Computed values

inward Cl diffusion at the δ-Ni<sub>2</sub>Si(100) surface with Ni termination, axes b < a < c, 1.9 Cl atoms/nm², from its most stable site on the surface to that 2.15 to 4.3 Å deep; rev-vdW-DF2 + harmonic transition-state theory (remark: not checked against measurements; a whole plane shifted sideways, so it may depend on the slab's size; the saddle leads to a state with a displaced host atom); log10 of the rate constant in s⁻¹ (200 °C): -66.5; log10 of the rate constant in s⁻¹ (300 °C): -52.7; log10 of the rate constant in s⁻¹ (400 °C): -43.1
O penetration into TiSi(210) (Si/Ti termination), axes b < c < a, the most weakly bound atom of an adsorbed layer of 5.1 O atoms/nm² (5 per cell), with the others left on the surface, from its most stable site on the surface to that up to 2.15 Å deep; BEEF-vdW + harmonic transition-state theory on rescaled rev-vdW-DF2 geometries and vibrations (remark: not checked against measurements; the saddle leads to a state with a displaced host atom); log10 of the rate constant in s⁻¹ (200 °C): -6.8; log10 of the rate constant in s⁻¹ (300 °C): -3.4; log10 of the rate constant in s⁻¹ (400 °C): -0.9
outward hopping of atomic N at the W(110) facet, the most weakly bound atom of an adsorbed layer of 10.5 N atoms/nm² (6 per cell), with the others left on the surface, from its most stable site 2.15 to 4.3 Å deep to that up to 2.15 Å deep; BEEF-vdW + harmonic transition-state theory on rescaled rev-vdW-DF2 geometries and vibrations (remark: not checked against measurements); log10 of the rate constant in s⁻¹ (200 °C): 0.2; log10 of the rate constant in s⁻¹ (300 °C): 2.5; log10 of the rate constant in s⁻¹ (400 °C): 4.0
silicon-rich amorphous SiN:H containing 13 at.% hydrogen (modeled as Si<sub>52</sub>N<sub>56</sub>H<sub>16</sub>), reaction Si-Si + NH3 → Si-NH2 + H-Si of one molecule with one Si-Si bond, at one 2.36 Å bond picked as typical, with the attacked Si bonded to 1 H, 2 N and 1 Si, and the leaving Si to 3 N and 1 Si at angles of 104°, 107° and 116° to the bond; transition-state theory on r2SCAN+rVV10 (remark: not checked against measurements; the glass is a bond-switching model; may be several orders of magnitude too high; no tunnelling or back reaction); log10 of the rate constant in s⁻¹ (once the molecule is beside the bond, 25 °C): -6.8; log10 of the rate per bond in s⁻¹ (in equilibrium with the gas at 1 bar, 25 °C): -33.1
outward diffusion of B at the Mo/Si-terminated tetragonal MoSi2(110) surface, 1.9 B atoms/nm², from its most stable site 2.15 to 4.3 Å deep to that up to 2.15 Å deep; rev-vdW-DF2 + harmonic transition-state theory (remark: not checked against measurements; a lower minimum on the inner side makes the barrier from there higher; the saddle leads to a state with a displaced host atom); log10 of the rate constant in s⁻¹ (200 °C): 1.7; log10 of the rate constant in s⁻¹ (300 °C): 3.7; log10 of the rate constant in s⁻¹ (400 °C): 5.1
inward transport of atomic fluorine at the PtSi (011) facet terminated by silicon, axes b < a < c, the most weakly bound atom of an adsorbed layer of 5.1 F atoms/nm² (4 per cell), with the others left on the surface, from its most stable site on the surface to that up to 2.37 Å deep; r2SCAN+rVV10 + harmonic transition-state theory on rescaled rev-vdW-DF2 geometries and vibrations (remark: not checked against measurements; the saddle leads to a state with a displaced host atom); log10 of the rate constant in s⁻¹ (200 °C): -43.0; log10 of the rate constant in s⁻¹ (300 °C): -33.4; log10 of the rate constant in s⁻¹ (400 °C): -26.7
outward hopping of O atoms at the NiSi(010) surface with Ni/Si termination, axes b < a < c, the most weakly bound atom of an adsorbed layer of 10.4 O atoms/nm² (6 per cell), with the others left on the surface, from its most stable site up to 2.15 Å deep to that on the surface; r2SCAN+rVV10 + harmonic transition-state theory on rescaled rev-vdW-DF2 geometries and vibrations (remark: not checked against measurements; a whole plane shifted sideways, so it may depend on the slab's size; metastable, as a structure with another adatom moved lies lower); log10 of the rate constant in s⁻¹ (200 °C): 0.1; log10 of the rate constant in s⁻¹ (300 °C): 2.3; log10 of the rate constant in s⁻¹ (400 °C): 3.9
outward diffusion of C at the Ti(0001) surface, 1.9 C atoms/nm², from its most stable site 2.15 to 4.3 Å deep to that up to 2.15 Å deep; rev-vdW-DF2 + harmonic transition-state theory (remark: this method missed its lab check; magnetic, but relaxed without spin; a whole plane shifted sideways, so it may depend on the slab's size); log10 of the rate constant in s⁻¹ (200 °C): -3.9; log10 of the rate constant in s⁻¹ (300 °C): -0.9; log10 of the rate constant in s⁻¹ (400 °C): 1.2